First-principles data

With HSE06 on r2SCAN geometries, we obtain for an O atom (bonded to 2 In, 1 Ga and 1 Zn; to 2 In and 1 Ga without the defect; 2.67 Å from the defect) at interstitial H (charge -1; as a hydroxyl; nearest metals In at 2.5 Å, In at 2.5 Å, In at 2.7 Å, Zn at 2.8 Å and Zn at 2.8 Å) in amorphous InGaZnO4 cooled from the melt at 3 K/ps (remark: such values missed their lab check; a learned potential made the glass; it may ionize in a larger cell; metals trap two of the electrons, and in HSE06 such forms are almost never as stable as charge +1; includes a lasting rearrangement of the glass) a quadrupole coupling C_Q of ¹⁷O of 4.36 MHz.